## bare rutile SnO2(110), ordered monolayer of the thiol C4H10S (R-SH → RS* + H*, R = butyl, H* on a surface anion), Γ = 4.66 molecules nm⁻², 2/cell
rev-vdW-DF2 results
remark: this kind of calculation missed its lab check; sensitive to the slab's thickness; the slab's gap closes, so charge may pass between its sides
d<sub>SAM</sub> (top uncoated-surface atom to top adsorbate atom, excl. H): 5.8 angstrom

## Zn(C<sub>2</sub>H<sub>5</sub>)(hfac)(a) → Zn(C<sub>2</sub>H<sub>5</sub>)(a) + hfac(a) on the ruthenium (0001) surface, hfac: hexafluoroacetylacetonate
harmonic transition-state theory on optB88-vdW//rev-vdW-DF2 results
remark: the same calculation in rev-vdW-DF2 missed its lab check on barriers; the saddle has no imaginary mode on a rigid slab
log10(k<sub>1</sub>/s⁻¹), forward step, T = 200 °C: 12.0
log10(k<sub>1</sub>/s⁻¹), forward step, T = 300 °C: 12.2
log10(k<sub>1</sub>/s⁻¹), forward step, T = 400 °C: 12.4
log10 k<sub>b</sub> (s⁻¹ per site, unit coverages) at 300 °C: 11.4
log10 of the reactive uptake coefficient per gas-surface collision at T = 300 °C: 0.0

## Sc on free-standing graphene with a quadruple vacancy formed by removing one C and its three nearest neighbours
HSE06+rVV10 on r²SCAN+rVV10 geometries results
remark: not checked against measurements; leaving the opening costs more
E<sub>b</sub> for penetration through the sheet, from the most stable site: 1.08 eV

## gas-phase reaction SbFCl2 → SbCl2 + F
r²SCAN-D4//PBE0-D3(BJ) results
DH_298 (bond dissociation enthalpy): 453.2 kJ/mol